crystal & symmetry & case & theory & remark & result \\
\hline
dried amorphous SiO2, with strained, exposed Si and 1.4 free OH per nm² & - & F atom (in ClF; bonded to Cl) of reacted ClF3 (split into ClFO (with O from the slab, with no bond to the surface) and 2 × F (on Si)), coverage 0.69 per nm² & r2SCAN ΔSCF on r2SCAN+rVV10 geometries & its lab check passed, but had no case like this; one small patch, and a learned potential made the glass; the surface is metastable, as it has a lower form; other products may be lower; less sure, as electrons probably drifted into a level that the hole pulls down & BE(F 1s) relative to E$_{vac}$ of the surface prior to adsorption (single-line experimental calibration) 692.63 eV \\
amorphous InGaZnO4 with 6.9 OH per nm² & - & N atom (bonded to 2 C and Si; accepting an H bond from O) of intact adsorbed SiMe2(NMe2)2, coverage 0.86 per nm² & r2SCAN on r2SCAN+rVV10 geometries & one small patch, and a learned potential made the glass; the surface is metastable, as it has a lower form; a bond of the surface opens & Bader charge on N in the ground state -1.54 e; atoms-in-molecules (AIM) charge on N with the core vacancy present and its charge counted -1.33 e; number of electrons gained by the adsorbate on core-hole formation from Bader analysis, which overestimates the charge transfer 0.12 \\
SiF$_{3}$N(CH$_{3}$)$_{2}$ on the Si-terminated (111) surface of NiSi$_{2}$ & - & - & rev-vdW-DF2 & this method missed its lab check & energy of adsorption (negative = exothermic) -0.49 eV; formation energy with respect to gaseous CH$_{4}$, NH$_{3}$, SiH$_{4}$, HF and H$_{2}$ -3.06 eV \\
bixbyite diindium trioxide & #206 & Va$_{In}$–H$_{i}$ pair, charge -2, C1 symmetry, local vibrational mode: the 2nd highest of 3, a bend or wag of H across its bond to O & HSE06 at r2SCAN's lattice & - & harm. freq. 1012 1/cm \\